At the G₀W₀@HSE06 level, chalcopyrite GaCuSe₂ shows a minimum direct G0W0 band gap (HSE06 starting point) of 1.29 eV and a G0W0 offset of the lowest direct gap above the band gap (HSE06 starting point) of 0.00 eV. In experiments on it, the band gap is 1.71 eV (chalcopyrite).
According to diffusion Monte Carlo on cohesion (with LDA's fixed nodes, against r²SCAN+rVV10), senarmontite (Sb₂O₃) has a ΔE_coh (DMC − DFT) of -0.13 eV atom⁻¹.